Simulation summary

| formula | symmetry | case | theory | remark | result |
|---|---|---|---|---|---|
| heavily Te-doped In2O3 (Ia-3) with 3.12% substitution on the In sublattice (9.5×10²⁰ cm⁻³) | - | uncharged dopants in a regular array, each next to 6 oxygen atoms, r2SCAN lattice as before doping, point symmetry 3 at the dopant, SOC ignored | HSE06 on r2SCAN geometries | not checked against measurements; another form is close in energy, and other methods may prefer it | E(lowest split CBM level, doped) − E_CBM(undoped) -1.640 eV; unfolded spectral weight of the lowest component of the split conduction band minimum 24 %; conduction band edge shift ΔE_c on doping (second-lowest split level) 0.239 eV; spectral weight (split conduction band edge, 2nd-lowest level) 74 % |
| interphase-boundary diffusion of Al along the coincidence-matched Cu(111)/W(110) interface | - | domain matching at 10:8 surface unit cells, 5.3° twist, W carrying strains of -0.3% and -2.3% | RPBE | the same calculation in r2SCAN missed its lab check; an idealized interface | energy of substitutional Al above the most favourable Al configuration there 0.00 eV; ΔE(Al_Cu–V_Cu) vs. the lowest-energy Al configuration there 0.87 eV |
| (2×2)-O/Ru(0001) (0.25 ML, hcp hollow) | - | Cl atom (in Cl4W; bonded to W) of reacted WCl6 (split into Cl4W (on O and Ru) and 2 × Cl (on Ru)), θ = 0.99 nm⁻² | r2SCAN+rVV10 | other products may be lower | d(Cl–W) 2.33 Å; perpendicular height above the outermost heavy atom of the adsorbate-free substrate 3.3 Å |
| monoclinic ZrO2 | P21/c | Mg on Zr's site next to a vacancy of O, charge -1, spin 1/2, on the O site with 3 Zr at a mean 2.09 Å, about C1 symmetry, nucleus: Zr with 7 O at 2.06 to 2.27 Å, 3.4 Å from the atom with the most spin | hybrid DFT (HSE06) | hardly checked against measurements for such a metal; much of the isotropic part may be the PAW potential's error; the isotropic part is numerically unsure by about 3 MHz; the orbital term is left out, and may be large; the isotropic part lacks core polarization | ⁹¹Zr principal hyperfine coupling constant of smallest magnitude -8.88 MHz; ⁹¹Zr principal hyperfine coupling constant of intermediate magnitude -9.96 MHz; ⁹¹Zr hyperfine interaction tensor eigenvalue of greatest magnitude -10.8 MHz |
| ferroelectric orthorhombic HfO2 | - | Sr_Hf-Ta_Hf associate, charge 0, spin 1/2, about C1 symmetry, nucleus: O with 1 O at 2.08 Å, 2 Hf at 2.08 Å and 1 Sr at 2.32 Å, with the most spin | r2SCAN on HSE06 geometries | this charge is never the stable one; the electron may be partly the host's own | ¹⁷O C_Q -9.04 MHz; spin density integrated over the atom's Voronoi cell 0.559 electrons |
| monoclinic β-Ga2O3 (C2/m) with 1.11% of the O atoms replaced by Se (6.3×10²⁰ cm⁻³) | - | q = 0 dopants in a periodic supercell, 3 Ga first neighbours incl. 1 tetrahedral Ga, undoped-host r2SCAN lattice parameters, scalar-relativistic | LAK on r2SCAN geometries | not checked against measurements | calculated first moment of the Se p gap-state energy referenced to the VBM 0.65 eV; calculated bottom of the Se p level in the gap, above the valence band edge 0.54 eV; calculated top of the Se p level in the gap, above the valence band edge 0.75 eV; occupancy of the Se p level in the band gap 100 %; Se share of the in-gap Se p level 35 % |
| freestanding (100)-oriented tetragonal Hf0.5Zr0.5O2 (P42/nmc) thin film with a thickness of 8 cation layers | - | indexed using lattice parameters 3.6, 3.6 and 5.2 Å, alternating planes of hafnium and zirconium, uptake of 1 HF per 37 Å² cell on each face | PBEsol on r2SCAN+rVV10 geometries | not checked against measurements; it may have no barrier to the lower form; only metastable | specific surface energy (mean of both faces, relative to the crystal and free HF at 0 K) 0.41 J m-2; energy above the monoclinic bulk (space group P21/c), with HF referenced to the free molecule at 0 K 224.7 meV per cation |
| Si0.5Ge0.5(100), with OH on each dimer's Si and H on its Ge, on alternate sides of the row | - | band of the symmetric C-H stretch of CH3 bonded to N (6 modes per cell) at the reacting site after the step O-H* + Hf(NMe2)4 → O-Hf(NMe2)3* + HNMe2, A_cell = 1.2 nm² | r2SCAN+rVV10 | not checked against measurements; one random arrangement of the alloy; the product may have lower forms | out-of-plane IR intensity per cell 66 km/mol |